{"formula": "Rh4SnGe3", "sg": "Pm", "xc": "r2SCAN", "avg. Bader charge (Rh) [e]": -0.48, "avg. Bader charge (Sn) [e]": 0.72, "avg. Bader charge (Ge) [e]": 0.40}
{"formula": "Cs2CePuSe4", "sg": "P2/m", "xc": "r²SCAN+rVV10", "avg. Bader charge (Cs) [e]": 0.77, "avg. Bader charge (Ce) [e]": 1.81, "avg. Bader charge (Pu) [e]": 1.76, "avg. Bader charge (Se) [e]": -1.28}
{"formula": "RuCuZn3", "sg": "Cmcm", "xc": "r2SCAN", "avg. Bader charge (Ru) [e]": -0.56, "avg. Bader charge (Cu) [e]": -0.06, "avg. Bader charge (Zn) [e]": 0.21}
{"formula": "Co3Ga3Ge", "sg": "R-3m", "xc": "r2SCAN", "avg. Bader charge (Co) [e]": -0.31, "avg. Bader charge (Ga) [e]": 0.33, "avg. Bader charge (Ge) [e]": -0.05}
{"formula": "La2PtGa7", "sg": "P-4m2", "xc": "r2SCAN", "avg. Bader charge (La) [e]": 1.51, "avg. Bader charge (Pt) [e]": -1.36, "avg. Bader charge (Ga) [e]": -0.24}
{"formula": "Cu5Ge", "sg": "C2/m", "xc": "r2SCAN", "avg. Bader charge (Cu) [e]": 0.02, "avg. Bader charge (Ge) [e]": -0.08}
{"formula": "C13H19NO5", "sg": "P21", "xc": "r²SCAN+rVV10", "avg. Bader charge (C) [e]": 0.44, "avg. Bader charge (H) [e]": 0.08, "avg. Bader charge (O) [e]": -1.20, "avg. Bader charge (N) [e]": -1.26}
{"formula": "Ba2FeCmO6", "sg": "Fm-3m", "xc": "r²SCAN+U", "avg. Bader charge (Ba) [e]": 1.58, "avg. Bader charge (Fe) [e]": 1.96, "mean net atomic charge of curium from Bader analysis [e]": 2.22, "avg. Bader charge (O) [e]": -1.22}
{"formula": "VSb2Se4", "sg": "C2/m", "xc": "r²SCAN+rVV10", "avg. Bader charge (V) [e]": 1.21, "avg. Bader charge (Sb) [e]": 1.01, "avg. Bader charge (Se) [e]": -0.81}
{"formula": "L12 Cu3Au", "sg": "Pm-3m", "xc": "r2SCAN", "avg. Bader charge (Cu) [e]": 0.19, "avg. Bader charge (Au) [e]": -0.58}
{"formula": "TlHF3", "sg": "C2/c", "xc": "r2SCAN", "avg. Bader charge (Tl) [e]": 1.43, "avg. Bader charge (H) [e]": 0.75, "avg. Bader charge (F) [e]": -0.73}
{"formula": "W3Al4", "sg": "I4/mmm", "xc": "r2SCAN", "avg. Bader charge (W) [e]": -1.59, "avg. Bader charge (Al) [e]": 1.19}